Computed values

a-InGaZnO₄ (cooling rate 3 K/ps), Ga atom (bonded to 4 O; 3.08 Å from the defect) at interstitial H (charge -1; as H on metal; nearest metals Zn at 1.8 Å, In at 2.0 Å, Zn at 2.1 Å, Ga at 3.1 Å and Ga at 3.4 Å) | DFT-r2SCAN (remark: such values missed their lab check; a learned potential made the glass; usually not the lowest form at this charge; includes a lasting rearrangement of the glass) | nuclear quadrupole coupling constant C_Q of ⁷¹Ga: -17.5 MHz | EFG asymmetry parameter η: 0.77
bare TiN(100), MoO2Br2 adsorbed on a full inhibitor layer of aniline (bound by aniline → C6H6N* + ½ H2; 4.5 per nm²), less one molecule per cell,, 1.78 nm² cell | transition-state theory on rev-vdW-DF2//r²SCAN+rVV10 (remark: not checked against measurements; with estimated vibrations) | Arrhenius activation energy of molecular desorption at 400 °C: 3.32 eV | log10 of the rate constant for non-dissociative desorption in s⁻¹ at 250 °C: -12.9 | log10 of the rate constant for non-dissociative desorption in s⁻¹ at 400 °C: -5.8 | log10 of the rate constant for non-dissociative desorption in s⁻¹ at 550 °C: -1.2